Q: What does r²SCAN give for orthorhombic TiCrFe in #38?
A: The Fermi-level DOS projected onto Ti 3d orbitals (per eV per Ti atom) is 0.57, the Fermi-level DOS projected onto Cr 3d orbitals (per eV per Cr atom) is 0.82 and the Fermi-level DOS projected onto Fe 3d orbitals (per eV per Fe atom) is 0.59.

Task: estimate the r²SCAN result for Ba8Pt3Si43 in R32.
Answer: Fermi-level DOS projected onto Ba 5d orbitals (per eV per Ba atom) 0.34, Fermi-level DOS projected onto Pt 5d orbitals (per eV per Pt atom) 0.082 and Fermi-level DOS projected onto Si 3p orbitals (per eV per Si atom) 0.16

Q: What does r²SCAN give for orthorhombic CaYAg3 in #63?
A: The Fermi-level DOS projected onto Ca 3d orbitals (per eV per Ca atom) is 0.61, the Fermi-level DOS projected onto Y 4d orbitals (per eV per Y atom) is 1.25 and the Fermi-level DOS projected onto Ag 4d orbitals (per eV per Ag atom) is 0.036.

Task: estimate the r²SCAN result for orthorhombic ordered Zr0.5Ti0.5Si2 in #38.
Answer: Fermi-level DOS projected onto Zr 4d orbitals (per eV per Zr atom) 0.30, Fermi-level DOS projected onto Ti 3d orbitals (per eV per Ti atom) 0.52 and Fermi-level DOS projected onto Si 3p orbitals (per eV per Si atom) 0.065

Task: estimate the r²SCAN result for triclinic Ba4GaSn in #2.
Answer: Fermi-level DOS projected onto Ba 5d orbitals (per eV per Ba atom) 0.31, Fermi-level DOS projected onto Ga 4s orbitals (per eV per Ga atom) 0.008, Fermi-level DOS projected onto Ga 4p orbitals (per eV per Ga atom) 0.36, Fermi-level DOS projected onto Sn 5s orbitals (per eV per Sn atom) 0.010 and Fermi-level DOS projected onto Sn 5p orbitals (per eV per Sn atom) 0.14

Q: What does r²SCAN give for PdCu5Ge2 in Pbam?
A: The Fermi-level DOS projected onto Pd 4d orbitals (per eV per Pd atom) is 0.26, the Fermi-level DOS projected onto Cu 3d orbitals (per eV per Cu atom) is 0.12, the Fermi-level DOS projected onto Ge 4s orbitals (per eV per Ge atom) is 0.082 and the Fermi-level DOS projected onto Ge 4p orbitals (per eV per Ge atom) is 0.52.

Task: estimate the r²SCAN result for orthorhombic La3Rh4Ge4 in #71.
Answer: Fermi-level DOS projected onto La 5d orbitals (per eV per La atom) 0.49, Fermi-level DOS projected onto La 4f orbitals (per eV per La atom) 0.080, Fermi-level DOS projected onto Rh 4d orbitals (per eV per Rh atom) 0.40, Fermi-level DOS projected onto Ge 4s orbitals (per eV per Ge atom) 0.027 and Fermi-level DOS projected onto Ge 4p orbitals (per eV per Ge atom) 0.39

Q: What does r²SCAN give for monoclinic NbO2 in #12?
A: The Fermi-level DOS projected onto Nb 4d orbitals (per eV per Nb atom) is 0.37 and the Fermi-level DOS projected onto O 2p orbitals (per eV per O atom) is 0.026.

Task: estimate the r2SCAN+rVV10 result for monoclinic Ag2SbCl8 in #12.
Answer: Fermi-level DOS projected onto Ag 4d orbitals (per eV per Ag atom) 0.22, Fermi-level DOS projected onto Sb 5s orbitals (per eV per Sb atom) 0.032, Fermi-level DOS projected onto Sb 5p orbitals (per eV per Sb atom) 0.008 and Fermi-level DOS projected onto Cl 3p orbitals (per eV per Cl atom) 0.14

Q: What does r²SCAN give for trigonal Mg6Rh2Ag in #164?
A: The Fermi-level DOS projected onto Rh 4d orbitals (per eV per Rh atom) is 0.69 and the Fermi-level DOS projected onto Ag 4d orbitals (per eV per Ag atom) is 0.050.

Task: estimate the r2SCAN+rVV10 result for monoclinic Ni2PdTe3 in #11.
Answer: Fermi-level DOS projected onto Ni 3d orbitals (per eV per Ni atom) 0.74, Fermi-level DOS projected onto Pd 4d orbitals (per eV per Pd atom) 0.35, Fermi-level DOS projected onto Te 5s orbitals (per eV per Te atom) 0.017 and Fermi-level DOS projected onto Te 5p orbitals (per eV per Te atom) 0.58

Q: What does r2SCAN+rVV10 give for tetragonal BaZnSb2 in #139?
A: The Fermi-level DOS projected onto Ba 5d orbitals (per eV per Ba atom) is 0.13, the Fermi-level DOS projected onto Zn 3d orbitals (per eV per Zn atom) is 0.001, the Fermi-level DOS projected onto Sb 5s orbitals (per eV per Sb atom) is 0.011 and the Fermi-level DOS projected onto Sb 5p orbitals (per eV per Sb atom) is 0.16.

Q: What does r²SCAN give for ScCu2Zn5 in Immm?
A: The Fermi-level DOS projected onto Sc 3d orbitals (per eV per Sc atom) is 0.90, the Fermi-level DOS projected onto Cu 3d orbitals (per eV per Cu atom) is 0.075 and the Fermi-level DOS projected onto Zn 3d orbitals (per eV per Zn atom) is 0.007.

Task: estimate the r2SCAN+U result for monoclinic Ag4FeF8 in #12.
Answer: Fermi-level DOS projected onto Ag 4d orbitals (per eV per Ag atom) 0.44, Fermi-level DOS projected onto Fe 3d orbitals (per eV per Fe atom) 0.004 and Fermi-level DOS projected onto F 2p orbitals (per eV per F atom) 0.10

Task: estimate the r²SCAN result for monoclinic Ca8RhAu2 in #12.
Answer: Fermi-level DOS projected onto Ca 3d orbitals (per eV per Ca atom) 0.73, Fermi-level DOS projected onto Rh 4d orbitals (per eV per Rh atom) 0.23 and Fermi-level DOS projected onto Au 5d orbitals (per eV per Au atom) 0.054

Q: What does r²SCAN give for tetragonal Ti2TaAuC in #123?
A: The Fermi-level DOS projected onto Ti 3d orbitals (per eV per Ti atom) is 1.28, the Fermi-level DOS projected onto Ta 5d orbitals (per eV per Ta atom) is 1.05, the Fermi-level DOS projected onto Au 5d orbitals (per eV per Au atom) is 0.16 and the Fermi-level DOS projected onto C 2p orbitals (per eV per C atom) is 0.051.

Q: What does r²SCAN give for hexagonal Zr4C2BiAs in #187?
A: The Fermi-level DOS projected onto Zr 4d orbitals (per eV per Zr atom) is 0.63, the Fermi-level DOS projected onto C 2p orbitals (per eV per C atom) is 0.10, the Fermi-level DOS projected onto Bi 6s orbitals (per eV per Bi atom) is 0.049, the Fermi-level DOS projected onto Bi 6p orbitals (per eV per Bi atom) is 0.59, the Fermi-level DOS projected onto As 4s orbitals (per eV per As atom) is 0.009 and the Fermi-level DOS projected onto As 4p orbitals (per eV per As atom) is 0.31.

Q: What does r²SCAN give for monoclinic La2IrPt in #11?
A: The Fermi-level DOS projected onto La 5d orbitals (per eV per La atom) is 0.55, the Fermi-level DOS projected onto La 4f orbitals (per eV per La atom) is 0.055, the Fermi-level DOS projected onto Ir 5d orbitals (per eV per Ir atom) is 0.16 and the Fermi-level DOS projected onto Pt 5d orbitals (per eV per Pt atom) is 0.089.

Task: estimate the r²SCAN result for rhombohedral YbPuRu2 in #166.
Answer: Fermi-level DOS projected onto Yb 5d orbitals (per eV per Yb atom) 0.29, Fermi-level DOS projected onto Yb 4f orbitals (per eV per Yb atom) 1.76, Fermi-level DOS projected onto Pu 6d orbitals (per eV per Pu atom) 0.28, Fermi-level DOS projected onto Pu 5f orbitals (per eV per Pu atom) 0.94 and Fermi-level DOS projected onto Ru 4d orbitals (per eV per Ru atom) 0.56

Task: estimate the r2SCAN+rVV10 result for monoclinic Ba6Te3SeI2 in #12.
Answer: Fermi-level DOS projected onto Ba 5d orbitals (per eV per Ba atom) 0.62, Fermi-level DOS projected onto Te 5s orbitals (per eV per Te atom) 0.001, Fermi-level DOS projected onto Te 5p orbitals (per eV per Te atom) 0.037, Fermi-level DOS projected onto Se 4p orbitals (per eV per Se atom) 0.038 and Fermi-level DOS projected onto I 5p orbitals (per eV per I atom) 0.029

Task: estimate the r²SCAN result for orthorhombic TaNbVMo in #44.
Answer: Fermi-level DOS projected onto Ta 5d orbitals (per eV per Ta atom) 0.66, Fermi-level DOS projected onto Nb 4d orbitals (per eV per Nb atom) 0.86, Fermi-level DOS projected onto V 3d orbitals (per eV per V atom) 1.26 and Fermi-level DOS projected onto Mo 4d orbitals (per eV per Mo atom) 0.52

Task: estimate the r²SCAN result for orthorhombic SmPdSi in #62.
Answer: Fermi-level DOS projected onto Sm 5d orbitals (per eV per Sm atom) 0.62, Fermi-level DOS projected onto Pd 4d orbitals (per eV per Pd atom) 0.32 and Fermi-level DOS projected onto Si 3p orbitals (per eV per Si atom) 0.61

Task: estimate the r²SCAN result for Y3CuAl3Sn2 in P-62m.
Answer: Fermi-level DOS projected onto Y 4d orbitals (per eV per Y atom) 0.60, Fermi-level DOS projected onto Cu 3d orbitals (per eV per Cu atom) 0.13, Fermi-level DOS projected onto Al 3p orbitals (per eV per Al atom) 0.19, Fermi-level DOS projected onto Sn 5s orbitals (per eV per Sn atom) 0.015 and Fermi-level DOS projected onto Sn 5p orbitals (per eV per Sn atom) 0.25

Q: What does r²SCAN give for hexagonal YNi4Ga6 in #187?
A: The Fermi-level DOS projected onto Y 4d orbitals (per eV per Y atom) is 0.66, the Fermi-level DOS projected onto Ni 3d orbitals (per eV per Ni atom) is 0.55, the Fermi-level DOS projected onto Ga 4s orbitals (per eV per Ga atom) is 0.058 and the Fermi-level DOS projected onto Ga 4p orbitals (per eV per Ga atom) is 0.25.